Computed values

Q: What does r²SCAN give for Ni6Al2B (Fm-3m, No. 225)?
A: The ⟨V_Bader⟩(Ni) is 12.8 Å3, the ⟨V_Bader⟩(Al) is 6.1 Å3 and the ⟨V_Bader⟩(B) is 6.4 Å3.

Task: estimate the r²SCAN result for Bi2PdO4 (Pbca, No. 61).
Answer: ⟨V_Bader⟩(Bi) 19.6 Å3, ⟨V_Bader⟩(Pd) 17.1 Å3 and ⟨V_Bader⟩(O) 12.4 Å3

Task: estimate the r²SCAN result for Fe15Rh (Pm-3m, No. 221).
Answer: ⟨V_Bader⟩(Fe) 11.6 Å3 and ⟨V_Bader⟩(Rh) 16.3 Å3

Q: What does r²SCAN give for filled skutterudite NpFe4P12?
A: The ⟨V_Bader⟩(Np) is 17.8 Å3, the ⟨V_Bader⟩(Fe) is 9.8 Å3 and the ⟨V_Bader⟩(P) is 14.6 Å3.

Task: estimate the r²SCAN result for AuO (I41/a).
Answer: ⟨V_Bader⟩(Au) 18.5 Å3 and ⟨V_Bader⟩(O) 10.0 Å3

Q: What does r²SCAN give for Tl2Cr3S6 (C2/m, No. 12)?
A: The ⟨V_Bader⟩(Tl) is 27.6 Å3, the ⟨V_Bader⟩(Cr) is 9.7 Å3 and the ⟨V_Bader⟩(S) is 24.4 Å3.

Task: estimate the r²SCAN result for Li2HgO2 (I4/mmm).
Answer: ⟨V_Bader⟩(Li) 3.1 Å3, ⟨V_Bader⟩(Hg) 20.9 Å3 and ⟨V_Bader⟩(O) 15.3 Å3

Task: estimate the r²SCAN result for LaCuF6 (R-3m, No. 166).
Answer: ⟨V_Bader⟩(La) 17.3 Å3, ⟨V_Bader⟩(Cu) 6.9 Å3 and ⟨V_Bader⟩(F) 11.9 Å3

Task: estimate the r²SCAN+U result for MgZnV2O6 (Cm, No. 8).
Answer: ⟨V_Bader⟩(Mg) 5.0 Å3, ⟨V_Bader⟩(Zn) 10.6 Å3, ⟨V_Bader⟩(V) 8.0 Å3 and ⟨V_Bader⟩(O) 16.1 Å3

Task: estimate the r²SCAN result for Ca2Cu4Ga3Ge (P-4m2, No. 115).
Answer: ⟨V_Bader⟩(Ca) 13.8 Å3, ⟨V_Bader⟩(Cu) 17.2 Å3, ⟨V_Bader⟩(Ga) 18.9 Å3 and ⟨V_Bader⟩(Ge) 20.8 Å3

Task: estimate the r²SCAN+rVV10 result for Hg4CdAs2I4 (P2_1, No. 4).
Answer: ⟨V_Bader⟩(Hg) 29.8 Å3, ⟨V_Bader⟩(Cd) 21.7 Å3, ⟨V_Bader⟩(As) 24.2 Å3 and ⟨V_Bader⟩(I) 46.7 Å3

Task: estimate the r²SCAN result for ordered PdIn0.5Al0.5 (P4/mmm, No. 123).
Answer: ⟨V_Bader⟩(Pd) 20.1 Å3, ⟨V_Bader⟩(In) 16.9 Å3 and ⟨V_Bader⟩(Al) 6.3 Å3

Task: estimate the r²SCAN result for Sr2Mg5Zn12 (R-3m, No. 166).
Answer: ⟨V_Bader⟩(Sr) 19.6 Å3, ⟨V_Bader⟩(Mg) 7.3 Å3 and ⟨V_Bader⟩(Zn) 23.3 Å3

Task: estimate the r²SCAN+U result for TiF3 (Cmmm).
Answer: ⟨V_Bader⟩(Ti) 8.0 Å3 and ⟨V_Bader⟩(F) 15.9 Å3

Q: What does r²SCAN give for Ca2Pt6AsP (Pmmn, No. 59)?
A: The ⟨V_Bader⟩(Ca) is 13.3 Å3, the ⟨V_Bader⟩(Pt) is 22.3 Å3, the ⟨V_Bader⟩(As) is 16.9 Å3 and the ⟨V_Bader⟩(P) is 13.1 Å3.

Q: What does r²SCAN+rVV10 give for Ta3TeI7 (P3m1)?
A: The ⟨V_Bader⟩(Ta) is 16.0 Å3, the ⟨V_Bader⟩(Te) is 34.4 Å3 and the ⟨V_Bader⟩(I) is 38.6 Å3.